Within SCAN, Hf2SnSiO8 in Pm, no. 6 (remark: doubtful: it includes the strain energy of another functional's geometry) is found to have an energy of mixing from HfSnO4 and HfSiO4 in the Pmn21 structure of 21.55 meV/atom.